Calculated properties

Task: estimate the r2SCAN + T-matrix result for a Zn_C center in diamond (carbon) (neutral charge state, spin magnetic moment 2 μ_B) (remark: not checked against measurements; leaves out scattering by the defect's spin or reorientation; rough, as its spin state depends on the k-points).
Answer: lowest resonance frequency in phonon scattering from the phase shifts, including broad resonances 4.5 THz

Task: estimate the HSE06 (partly with r2SCAN force constants) + T-matrix result for Cr on Sn's site in rutile SnO2 (space group P42/mnm) (neutral, 2 unpaired electrons) (remark: not checked against measurements; leaves out scattering by the defect's spin or reorientation).
Answer: lowest resonance frequency in phonon scattering from the phase shifts, including broad resonances 4.2 THz

Task: estimate the PBEsol (partly with r2SCAN force constants) + T-matrix result for a Zn_Si center in beta-trisilicon tetranitride (space group #176) (in the q = -2 charge state) (remark: not checked against measurements; the defect's scattering is probably a little low; a charged defect's resonance can depend on the cell's size; this method makes the pure crystal's conductivity far too high).
Answer: lowest resonance frequency in phonon scattering from the phase shifts, including broad resonances 4.3 THz

Task: estimate the HSE06 (partly with r2SCAN force constants) + T-matrix result for an As_i center in boron nitride (space group #216) (in the q = -1 charge state) (remark: not checked against measurements; the defect's scattering is probably a little low; a charged defect's resonance can depend on the cell's size; from a small supercell, whose images affect the defect strongly).
Answer: lowest resonance frequency in phonon scattering from the phase shifts, including broad resonances 7.9 THz

Task: estimate the PBEsol (partly with r2SCAN force constants) + T-matrix result for a Sn_Al center in w-aluminium nitride (in the q = -1 charge state) (remark: not checked against measurements; the defect's scattering is probably a little low; a charged defect's resonance can depend on the cell's size).
Answer: lowest resonance frequency in phonon scattering from the phase shifts, including broad resonances 2.3 THz

Q: What does r2SCAN + T-matrix give for a Se_Ge center in germanium-I (charge state +1, 1 unpaired electron) (remark: not checked against measurements; leaves out scattering by the defect's spin or reorientation; sensitive to a small gap between the defect's levels)?
A: The lowest resonance frequency in phonon scattering from the phase shifts, including broad resonances is 4.5 THz.

Task: estimate the HSE06 (partly with r2SCAN force constants) + T-matrix result for a F_C center in 3C-carborundum (in the q = +3 charge state) (remark: not checked against measurements; the defect's scattering is probably a little low; a charged defect's resonance can depend on the cell's size; rough, as a distortion around the defect is nearly unstable).
Answer: lowest resonance frequency in phonon scattering from the phase shifts, including broad resonances 3.7 THz

Task: estimate the PBEsol (partly with r2SCAN force constants) + T-matrix result for a Zn_i center in wurtzite gallium mononitride (charge state q = 0) (remark: not checked against measurements).
Answer: lowest resonance frequency in phonon scattering from the phase shifts, including broad resonances 2.8 THz

Task: estimate the r2SCAN + T-matrix result for a Cl_O center in α-aluminum(III) oxide (in the q = +1 charge state) (remark: not checked against measurements; the defect's scattering is probably a little low; a charged defect's resonance can depend on the cell's size).
Answer: lowest resonance frequency in phonon scattering from the phase shifts, including broad resonances 6.1 THz

Task: estimate the r2SCAN + T-matrix result for interstitial Mg in zinc-blende InAs (space group F-43m) (charge +2) (remark: not checked against measurements; the defect's scattering is probably a little low; a charged defect's resonance can depend on the cell's size; the host's gap nearly or wholly closes in this functional).
Answer: lowest resonance frequency in phonon scattering from the phase shifts, including broad resonances 2.3 THz

Q: What does r2SCAN + T-matrix give for a Pt_Si center in diamond cubic elemental silicon (charge state q = 0) (remark: not checked against measurements; rough, as its electronic state depends on the k-points; rough, as an atom is too loosely held to be harmonic)?
A: The lowest resonance frequency in phonon scattering from the phase shifts, including broad resonances is 0.74 THz.

Q: What does PBEsol (partly with r2SCAN force constants) + T-matrix give for a Bi_Mg center in magnesium monoxide (space group #225) (in the q = +3 charge state) (remark: not checked against measurements; the defect's scattering is probably a little low; a charged defect's resonance can depend on the cell's size)?
A: The lowest resonance frequency in phonon scattering from the phase shifts, including broad resonances is 3.7 THz.